* amorphous MoO3 with 4.1 OH per nm² (a model of molybdenum's native oxide), carrying the product of O-H* + Ru(dmpd)2 → O-Ru(dmpd)* + Hdmpd, reaction Ru(dmpd)* + H2 → RuH* + Hdmpd, 1.46 nm² supercell: r2SCAN+rVV10 (remark: not checked against measurements; its electronic state is in doubt; one patch of a glass that a learned potential made; the precursor's own reaction is doubtful) reaction energy between isolated reactants and isolated products 2.15 eV
* amorphous SiO2 film surface with an areal OH density of 4.1/nm², reaction [C4H12NSi]* + Mo(MeCp)(CO)2(NO) → [C4H12NSi]Mo(MeCp)(CO)(NO)* + CO (Mo(MeCp)(CO)2(NO) = dicarbonyl(methylcyclopentadienyl)(nitrosyl)molybdenum) at a full inhibitor layer of bis(dimethylamino)dimethylsilane (bound by SiMe2(NMe2)2 + H* → SiC4H12N* + C2H7N; 2.1 per nm²), less one molecule per cell,, 1.45 nm² supercell: HSE06-D3(BJ)//r2SCAN+rVV10 (remark: not checked against measurements; one patch of a glass that a learned potential made; the reference layer relaxed to a lower form; the slab has a lower form) reaction energy with the products still adsorbed, referenced to the separated reactants 0.94 eV, reaction energy between isolated reactants and isolated products 0.94 eV
* wurtzite CoO(0001) with 5.7 bridging OH per nm² (a model of native cobalt oxide), reaction [C4H9O3P]* + MoCl5 → Cl* + [C4H9O3P]MoCl4* at a full inhibitor layer of butylphosphonic acid (bound by BuPO3H2 → PC4H10O3* + H*; 2.8 per nm²), less one molecule per cell,, 1.40 nm² supercell: r2SCAN+rVV10 (remark: not checked against measurements; an electron may have moved between the precursor and the surface; in the adsorbed product the ligand only bridges to the surface; the reference layer relaxed to a lower form) reaction energy with the products still adsorbed, referenced to the separated reactants -2.29 eV
* (0001) facet of wurtzite-type ZnO bearing 5.6 bridging hydroxyl (OH) groups per square nanometer, reaction O-H* + HfCp(NMe2)3 → O-Hf(C5H5)(NMe2)2* + HNMe2 (HfCp(NMe2)3 = (cyclopentadienyl)tris(dimethylamido)hafnium), 1.08 nm² supercell: optB88-vdW//r2SCAN+rVV10 (remark: not checked against measurements; other bonds change too; the polar slab has an unscreened field) reaction energy with the products still adsorbed, referenced to the separated reactants -2.65 eV, reaction energy between isolated reactants and isolated products -2.28 eV, by-product desorption energy 0.37 eV
* clean Ru(0001) surface, reaction CCTBA → C12H9Co2O6* + H* (by C-H scission; CCTBA = dicobalt hexacarbonyl tert-butylacetylene) at a full inhibitor layer of aniline (bound by aniline → C6H6N* + ½ H2; 1.9 per nm²), 1.57 nm² supercell: optB88-vdW//r2SCAN+rVV10 (remark: not checked against measurements; other bonds change too; the inhibitors move aside, over an unknown barrier) reaction energy with the products still adsorbed, referenced to the separated reactants -4.13 eV
* bare W(110), reaction HfCl4 → HfCl3* + Cl* at a full inhibitor layer of (tert-butyl)(dimethylamino)dimethylsilane (bound by SiMe2(tBu)(NMe2) → SiC8H20N* + ½ H2; 2.0 per nm²), 1.48 nm² cell: rev-vdW-DF2//r2SCAN+rVV10 (remark: not checked against measurements; the inhibitors move aside, over an unknown barrier) reaction energy with the products still adsorbed, referenced to the separated reactants -0.73 eV
* clean TiSi2(001) with the C54 structure, reaction MoO2Cl2 → MoO2Cl* + Cl* at a full inhibitor layer of butylphosphonic acid (bound by BuPO3H2 → PC4H10O3* + H*; 3.8 per nm²), less one molecule per cell,, 1.57 nm² supercell: r2SCAN+rVV10 (remark: not checked against measurements; the slab has a lower form) reaction energy with the products still adsorbed, referenced to the separated reactants -3.58 eV
* amorphous Al2O3 film surface with an areal OH density of 7.2/nm², reaction [C6H5N]H* + ZnEt2 → [C6H5N]ZnEt* + C2H6 (ZnEt2 = diethylzinc) at a full inhibitor layer of aniline (bound by aniline + OH* → C6H6N* + H2O; 4.5 per nm²), less one molecule per cell,, 1.11 nm² supercell: HSE06-D3(BJ)//r2SCAN+rVV10 (remark: not checked against measurements; one patch of a glass that a learned potential made; the slab has a lower form) reaction energy with the products still adsorbed, referenced to the separated reactants -0.94 eV